Simulation summary

| formula | symmetry | functional | result |
|---|---|---|---|
| VMnPd3 | No. 15 | r2SCAN | net magnetization 0.00 Bohr magnetons per atom |
| BaCaV2O7 | No. 62 | r2SCAN | B/G 2.35; compressional wave velocity 4.70 km s⁻¹; transverse sound velocity 2.45 km s⁻¹; average sound velocity 2.74 km s⁻¹; θ_Debye 330 K; minimal lattice thermal conductivity (k_min) 0.87 W/m-K |